H-exposed Si(001) with incorporated Sn at Δμ_H = −0.2 eV / VASP (PBE) / γ 0.453 J m-2 / mean surface stress ⟨f⟩ 0.485 N/m / distance to the nearest phase boundary 0.076 eV / E_segr -0.183 eV
Si in −4% strained Ge(001) in the presence of Bi (Δμ = −0.52 eV) / our DFT code (r2SCAN) / γ 0.955 J m-2 / mean surface stress ⟨f⟩ -0.929 N/m / distance to the nearest phase boundary 0.096 eV / E_segr 0.0986 eV